First-principles data

GaHgRbF6 (#149) by r2SCAN -> occupation n_4p per Rb atom 6.0, occupied Rb 4p band centre relative to the VBM -6.99 eV, occupation n_5d per Hg atom 9.9, occupied Hg 5d band centre relative to the VBM -3.42 eV, occupation n_4s per Ga atom 0.4, occupied Ga 4s band centre relative to the VBM -5.23 eV
SrN2I2 (C2/m) by HSE06 -> calculated direct band gap 5.63 eV, calculated E_gap with SO coupling 4.83 eV, calculated direct gap E_g,dir with spin-orbit coupling included 5.35 eV